tetragonal SrBi2Ta2O9
functional: r2SCAN, without spin-orbit coupling, over all directions
electron effective mass: 0.54 mₑ

zinc aluminum telluride Zn3Al2Te6 (R3, #146)
functional: HSE06 with spin-orbit coupling where it matters, over all directions
electron effective mass: 0.37 mₑ

ZnIn2Se4 (I-4)
functional: HSE06 with spin-orbit coupling where it matters, over all directions
electron effective mass: 0.16 mₑ

tetragonal TlInTe2 (I4/mcm)
functional: HSE06 with spin-orbit coupling where it matters, over all directions
electron effective mass: 0.56 mₑ

defect chalcopyrite ZnGa2S4 (I-4)
functional: r2SCAN
electron effective mass: 0.26 mₑ

wurtzite LiBr (P63mc)
functional: r2SCAN, without spin-orbit coupling, over all directions
electron effective mass: 0.42 mₑ

LaZnPO (P4/nmm, #129)
functional: HSE06 with spin-orbit coupling where it matters, over all directions
electron effective mass: 0.27 mₑ

argutite (GeO2)
functional: r2SCAN, without spin-orbit coupling, over all directions
electron effective mass: 0.28 mₑ

Mo2TeSe3 (P3m1, #156)
functional: HSE06 with spin-orbit coupling where it matters
electron effective mass: 0.61 mₑ

AgZnInSe3 (C2221)
functional: r2SCAN+rVV10, without spin-orbit coupling, over all directions
electron effective mass: 0.10 mₑ

Ga2SiS (I-42d, #122)
functional: HSE06 with spin-orbit coupling where it matters, over all directions
electron effective mass: 0.46 mₑ

cadmium manganese chloride CdMn2Cl6 (P-31m, #162)
functional: HSE06 with spin-orbit coupling where it matters
remark: without spin-orbit coupling
electron effective mass: 0.55 mₑ

Bi2TiO5 (Cmc21)
functional: r2SCAN+rVV10, without spin-orbit coupling, over all directions
electron effective mass: 0.65 mₑ